P substituting for Cu at the Σ5 (310)[001] symmetric tilt grain boundary in θ-CuAl2, 2.2 solute atoms per nm² by DFT-r2SCAN (remark: may include another fault beside the boundary) -> minimum P-Cu internuclear distance 2.33 angstrom, minimum P-Al internuclear distance 2.35 angstrom, additional expansion perpendicular to the boundary plane vs. the clean boundary 0.12 angstrom
initially bare Ir(100), after adsorbing 27.2 O per nm², reaction H2O(g) → O(surface) + H2(g), 1.18 nm² cell by rev-vdW-DF2//r2SCAN+rVV10 (remark: r2SCAN+rVV10 missed its lab check; a rebuilt layer, which a real surface needn't reach) -> coverage-averaged reaction energy, 0 → this coverage 1.09 eV
molybdenum segregated at the Cu(111)∥N-terminated wz-AlN(0001̄) coincidence interface, one solute atom per 0.72 nm², matched at 13:9 surface cells, rotated by 13.9°, AlN strained by -2.2% and -2.2% by DFT-r2SCAN (remark: this method missed its lab check; an idealized interface, with no sites tried inside the AlN; the cell's two interfaces act on each other across the thin layer; the fracture surfaces are metastable; the conductor would break within itself first; includes a transfer of charge that parted faces wouldn't have) -> Rice-Wang change in cleavage work per impurity atom (negative when embrittling), impurity left on the AlN side of the cleaved interface -2.91 eV, ΔW_sep/A, solute on the AlN fracture surface -0.65 J m-2
isolated Sb atom adsorbed on a bare, distorted cubic TaN(100) slab by transition-state theory on r2SCAN+rVV10 with rev-vdW-DF2's prefactor (remark: this method missed its lab check on barriers; the program warned about an electronic state; the slab's magnetism may be an artefact; a soft, vacancy-free slab, unlike the real crystal) -> adatom hop rate per path along the second-easiest diffusion direction at 25 °C 550 s⁻¹, adatom hop rate per path along the second-easiest diffusion direction at 100 °C 43000 s⁻¹, adatom hop rate per path along the second-easiest diffusion direction at 250 °C 6.1e+06 s⁻¹, adatom hop rate per path along the second-easiest diffusion direction at 400 °C 9.5e+07 s⁻¹
MoO₂Br₂ on Mo₃Si(110) with Si termination and an I precoverage of 5.9 per nm², 1.35 nm² cell by RPBE//rev-vdW-DF2 (remark: the same calculation in rev-vdW-DF2 missed its lab check on clean surfaces; the layer rearranges into a higher form than its reference, and a lower one may exist; it may split as it lands) -> coverage-induced change in adsorption energy from the clean surface (positive if weaker) 3.09 eV
sapphire (Al₂O₃), silicon–silicon defect pair (SiAl–SiAl), charge +1, spin 1/2, about C1 symmetry, nucleus: O with 1 Si at 1.70 Å and 2 Al at 1.85 to 1.96 Å, 2.45 Å from the atom with the most spin by DFT-HSE06 (remark: this charge is never the stable one; the sign means little, as η is near 1) -> ¹⁷O quadrupole coupling constant 4.17 MHz, EFG asymmetry (Vxx − Vyy)/Vzz 0.94
transition state of the gas-phase ligand exchange Ru(CH3)Cp(CO)2 + GeH4 → RuHCp(CO)2 + GeH3CH3, singlet path, step 1 of 2 by ωB97X-D3(BJ) -> Ru-C internuclear distance for the bond broken in going from reactants to products 2.16 angstrom, ruthenium-carbon bond order from Mayer analysis for the bond that the reaction breaks 0.85, Ge-H internuclear distance for the bond broken in going from reactants to products 1.97 angstrom, germanium-hydrogen bond order from Mayer analysis for the bond that the reaction breaks 0.18, Ru–H distance (bond formed in the reaction) 1.57 angstrom, Ru-H Mayer bond order (bond formed by the reaction) 0.71
step in which adsorbed MoF₅ and adsorbed SiI₃ react to give adsorbed MoF₄ and adsorbed SiFI₃ on Si-terminated Mo₅Si₃(110) by RPBE//rev-vdW-DF2 (remark: this method puts whole depositions too far uphill) -> reaction energy E_rxn, non-interacting separate adsorbates 0.19 eV